1. Y(CN2)F [P21/m], interstitial F: r2SCAN with HSE06 band edges (remark: further charges may be stable) transition level above valence band (0/-1) 1.15 eV, transition level below conduction band (0/-1) 3.41 eV
2. HfAgCsTe3 [P21/m, #11], Hf antisite on the Ag site (HfAg): DD-RSH-CAM transition level above valence band (+3/+2) 0.14 eV, transition level below conduction band (+3/+2) 0.82 eV, transition level above valence band (+2/+1) 0.33 eV, transition level below conduction band (+2/+1) 0.63 eV, transition level above valence band (+1/0) 0.85 eV, transition level below conduction band (+1/0) 0.11 eV
3. zinc-blende ZnS [F-43m, #216], Si on the S site (SiS): r2SCAN with HSE06 band edges transition level above valence band (+4/+3) 0.57 eV, transition level below conduction band (+4/+3) 2.80 eV, transition level above valence band (+1/0) 1.08 eV, transition level below conduction band (+1/0) 2.29 eV, transition level above valence band (0/-1) 1.76 eV, transition level below conduction band (0/-1) 1.61 eV
4. zinc-blende CdTe [F-43m], Cl on Te's site next to a vacancy of Te: DFT-HSE06 (remark: the host may rearrange around Cl_Te–v_Te(+1)) transition level above valence band (+3/+1) 0.70 eV, transition level below conduction band (+3/+1) 0.82 eV
5. GaYS3 [Ama2, #40], H in an interstitial position (H_i): r2SCAN+rVV10 with HSE06 band edges transition level above valence band (+1/-1) 2.04 eV, transition level below conduction band (+1/-1) 0.81 eV
6. La4SiO8 [Pnma, #62], Zr on the La site (ZrLa), 4c site (0.01, 0.25, 0.01): r2SCAN with HSE06 band edges transition level above valence band (+1/0) 4.68 eV, transition level below conduction band (+1/0) 1.02 eV, transition level above valence band (0/-1) 4.86 eV, transition level below conduction band (0/-1) 0.84 eV, transition level above valence band (-1/-2) 5.22 eV, transition level below conduction band (-1/-2) 0.48 eV
7. CdMgTe2 [I-42d, #122], vacancy on the Cd sublattice (VCd): DFT-HSE06 transition level above valence band (+2/0) 0.59 eV, transition level below conduction band (+2/0) 1.86 eV, transition level above valence band (0/-1) 0.78 eV, transition level below conduction band (0/-1) 1.67 eV, transition level above valence band (-1/-2) 0.88 eV, transition level below conduction band (-1/-2) 1.57 eV
8. SiSe2 [P21/c, #14], Si antisite on the Se site (SiSe), at (0.49, 0.19, 0.73) on a 4e lattice site: DFT-HSE06 transition level above valence band (-1/-2) 2.68 eV, transition level below conduction band (-1/-2) 0.56 eV
9. Y2BaO4 [Pnma, #62], Zr on the Y site (ZrY), 4c site (0.08, 0.25, 0.89): DFT-HSE06 (remark: further charges may be stable) transition level above valence band (+1/0) 4.82 eV, transition level below conduction band (+1/0) 0.03 eV
10. UK2O4 [I4/mmm, #139], Ta on the U site (TaU): DD-RSH-CAM transition level above valence band (+1/0) 2.61 eV, transition level below conduction band (+1/0) 3.60 eV, transition level above valence band (0/-1) 3.31 eV, transition level below conduction band (0/-1) 2.90 eV
11. AlZnON [Pmc21, #26], O antisite on the N site (ON): DFT-HSE06 transition level above valence band (+1/0) 3.40 eV, transition level below conduction band (+1/0) 0.05 eV
12. Na4PbO4 [P-1], O vacancy, site 2i at 0.01 0.69 0.62: DD-RSH-CAM (remark: further charges may be stable) transition level above valence band (+2/+1) 2.70 eV, transition level below conduction band (+2/+1) 2.11 eV, transition level above valence band (+1/0) 2.97 eV, transition level below conduction band (+1/0) 1.84 eV